With r2SCAN+rVV10, we obtain for Co5NiTe12 (C2/m, No. 12) a 3d-projected local density of states at the Fermi level per eV per nickel atom of 0.17, a 3d-projected local density of states at the Fermi level per eV per cobalt atom of 0.48, a 5s-projected local density of states at the Fermi level per eV per tellurium atom of 0.009 and a 5p-projected local density of states at the Fermi level per eV per tellurium atom of 0.35.
With r²SCAN, we obtain for Ti7Sn3O20 (Cmmm) a ρ_calc of 5.13 g/cm3.
Calculations on Mg6Pt2Sn (Immm) with r²SCAN yield an ε″ (interband, 0.5 eV) of 133, an ε″ (interband, 0.75 eV) of 87, an ε″ (interband, 1 eV) of 57, an ε″ (interband, 1.25 eV) of 39, an ε″ (interband, 1.5 eV) of 28 and an ε″ (interband, 2 eV) of 16.
Calculations on C3Nb2Sc4Si3 (C2/c, No. 15) with r²SCAN yield an average volume per atom of 15.4 Å³ per atom.
Calculations on GeIrS (P21/c, No. 14) with r²SCAN yield an energy spacing of the two uppermost valence bands of 0.48 eV.
Calculations on CoV8 (I4/mmm, No. 139) with r²SCAN yield an average volume per atom of 12.8 Å³ per atom.
With r²SCAN, we obtain for Au2Mg8Ni (C2/m, No. 12) a NN Mg–Ni separation of 2.59 Å and a NN Mg–Au separation of 2.74 Å.
Calculations on MgP3Rh4Sr2 (P-4m2, No. 115) with r²SCAN yield a B_0 of 127 GPa.
Calculations on FeNb2V3 (R-3m, No. 166) with r²SCAN yield a B_0 of 192 GPa.
Calculations on CaCsInO3 (Cmcm, No. 63) with r²SCAN yield an energy spacing of the two uppermost valence bands of 0.00 eV.
With r2SCAN+rVV10, we obtain for C7H12Ag3N3O6S (P-1, No. 2) an electron m* at 7° relative to [01−1] of 4.0 m0, an electron effective mass m_e* at 22° from a of 6.1 m0 and an electron m* at 29° relative to [1−1−1] of 12 m0.
Calculations on BaLaTe4 (C2/m, No. 12) with HSE yield a calculated energy gap of 0.00 eV.
Calculations on CdCl6In2Mn (R-3, No. 148) with r2SCAN+U+rVV10 yield a m_h* (ab plane) of 3.8 m0 and an effective hole mass along the crystallographic c axis of 1.1 m0.
With r²SCAN, we obtain for Pd2ScZn (Fm-3m, No. 225) an ε″ (interband, 0.5 eV) of 30, an ε″ (interband, 0.75 eV) of 16, an ε″ (interband, 1 eV) of 13, an ε″ (interband, 1.25 eV) of 6.3, an ε″ (interband, 1.5 eV) of 4.2 and an ε″ (interband, 2 eV) of 7.0.
With r2SCAN shifted to the HSE06 gap with spin–orbit coupling, we obtain for CdCsPbRb (P21/m, No. 11) a long-wavelength refractive index of 3.40, an ε_inf of 11.5, a refractive index at a wavelength of 589 nm of 3.22, a double refraction at long wavelengths of 0.724, an optical birefringence at 589 nm of 1.236 and a photon energy hν at the 1 per micron onset of direct absorption of 0.76 eV.
With r²SCAN, we obtain for BO8PTh2 (P21/c, No. 14) a formation energy of -3.38 eV/atom.
Calculations on Co3Ni2O8 (P-1, No. 2) with r2SCAN+U yield a zz component of the Ni electric-field-gradient tensor in its principal axis system of 2.38 ×10²¹ V/m², an EFG asymmetry (Ni) of 0.44, a magnitude of C_Q(Ni) of 9.31 MHz and a highest Ni NQR frequency of 4.80 MHz.
With r2SCAN+rVV10, we obtain for C6H4N4S3 (P21/c, No. 14) a S 3p electron count per atom (filled states) of 3.8 and an occupied S 3p band center relative to the valence band maximum of -3.33 eV.
With r²SCAN, we obtain for B6Fe20Zr3 (Fm-3m, No. 225) an average volume of zirconium atoms by Bader partitioning of 12.7 Å^3, an average volume of iron atoms by Bader partitioning of 11.5 Å^3 and an average volume of boron atoms by Bader partitioning of 9.4 Å^3.
Calculations on MnO3W (R-3, No. 148) with r2SCAN+U yield a single-crystal elastic constant C11 of 257 GPa, a single-crystal elastic constant C12 of 151 GPa, a single-crystal elastic constant C13 of 115 GPa, a single-crystal elastic constant C33 of 209 GPa, a single-crystal elastic constant C44 of 43.9 GPa and a single-crystal elastic constant C14 of 5.9 GPa.
Calculations on CaPbSr (Pnma, No. 62) with r²SCAN yield a zz component of the Sr electric-field-gradient tensor in its principal axis system of 2.41 ×10²¹ V/m², an EFG asymmetry (Sr) of 0.50, a magnitude of C_Q(Sr) of 17.7 MHz, a highest Sr NQR frequency of 2.90 MHz, a zz component of the Ca electric-field-gradient tensor in its principal axis system of 0.73 ×10²¹ V/m² and an EFG asymmetry (Ca) of 0.38.
With r²SCAN, we obtain for HfTa4W (C2/m, No. 12) an ε″ (interband, 0.5 eV) of 75, an ε″ (interband, 0.75 eV) of 41, an ε″ (interband, 1 eV) of 25, an ε″ (interband, 1.25 eV) of 25, an ε″ (interband, 1.5 eV) of 19 and an ε″ (interband, 2 eV) of 13.
Calculations on Al4Lu2O15Sr6 (C2, No. 5) with r²SCAN yield an average volume of strontium atoms by Bader partitioning of 16.7 Å^3, an average volume of lutetium atoms by Bader partitioning of 11.5 Å^3, an average volume of aluminum atoms by Bader partitioning of 3.6 Å^3 and an average volume of oxygen atoms by Bader partitioning of 16.2 Å^3.
Calculations on Ca5Ge2Te2 (Cmce, No. 64) with r2SCAN+rVV10 yield a formation energy of -1.30 eV/atom.
With r²SCAN, we obtain for AgS2ScSeSn (Cmcm, No. 63) a m*_h,b of 0.51 m0, a hole eff. mass (a direction) of 1.3 m0 and an effective hole mass along the crystallographic c axis of 2.4 m0.
Calculations on Ca2GaBiP (P21/m) with r2SCAN+rVV10 yield a bandgap calculated with spin–orbit coupling (SOC) of 0.00 eV.
Calculations on Sb3TeY4 (Pm-3m, No. 221) with r2SCAN+rVV10 yield a formation energy of -1.48 eV/atom.
Calculations on Cl12Rb4SbSc (P4/mmm, No. 123) with r2SCAN+rVV10 yield an E above hull of 0.0 meV per atom, an E_coh per atom of 3.43 eV/atom, a ρ_calc of 3.10 g/cm3 and a formation energy with SOC of -1.980 eV/atom.
Calculations on AlB8Nb3 (P6/mmm, No. 191) with r²SCAN yield an average volume per atom of 9.1 Å³ per atom.
Calculations on C15H13NO3 (P-1) with r2SCAN+rVV10 yield a formation energy of -0.20 eV/atom.
Calculations on Cu2AgAu (Cm) with r²SCAN yield an ε″ (interband, 0.5 eV) of 73, an ε″ (interband, 0.75 eV) of 26, an ε″ (interband, 1 eV) of 11, an ε″ (interband, 1.25 eV) of 5.4, an ε″ (interband, 1.5 eV) of 3.2 and an ε″ (interband, 2 eV) of 6.1.
Calculations on Pd2SrZn9 (I41/amd, No. 141) with r²SCAN yield an ε″ (interband, 0.5 eV) of 164, an ε″ (interband, 0.75 eV) of 78, an ε″ (interband, 1 eV) of 42, an ε″ (interband, 1.25 eV) of 29, an ε″ (interband, 1.5 eV) of 23 and an ε″ (interband, 2 eV) of 17.